DFT results

PbSrHf₂O₆ [Pmm2] by r²SCAN (remark: doubtful: it includes the strain energy of another functional's geometry) -> ΔHf -3.30 eV/atom
Ge₃Si₅ [R3m] by GGA-PBEsol -> ΔHf 0.01 eV/atom
BaSrHfGeO₆ [F4̄3m] by MACE-MPA-0 (machine-learned potential) -> ΔHf -2.94 eV/atom
CrGaS₂I₂ [Pmm2] by rev-vdW-DF2 -> ΔHf -0.70 eV/atom